| Crystal | Space group | Method | Atomic volume [Å³/atom] |
|---|---|---|---|
| Cs3RbBa4As2Sb2 | I4mm | PET-OMat-S (machine-learned potential) | 50.3 |
| Zr2N2Se | P63/mmc | r²SCAN | 15.3 |